4H-SiC, As substituting for Si neighboring As substituting for Si by r2SCAN meta-GGA -> binding energy of the complex for (As_Si–As_Si)²⁺ formed from As_Si⁺ + As_Si⁺ (positive if bound) -0.47 eV
N3 Sr2 Ta1 (C2/c, #15), Sr-site vacancy, 8f site at (0.24, 0.2, 0.86), most favorable growth conditions for the defect by r2SCAN with HSE06 band edges (remark: further charges may be stable) -> E_f(q = 0, EF = E_VBM) 3.73 eV, E_f(q = -2, EF = E_VBM) 5.80 eV
Ga2 La3 Sn3 (Cmcm, #63), (001) surface plane, top layer a half layer of Ga, then 2 La by r2SCAN meta-GGA -> work function 2.91 eV
Bi1 I1 O4 (Pca2_1, #29), Sn substituting for Bi, chemical potentials set by the host's decomposition products by r2SCAN+rVV10 with HSE06 band edges (remark: further charges may be stable) -> formation energy ΔEf with the Fermi level at the center of the bandgap 2.63 eV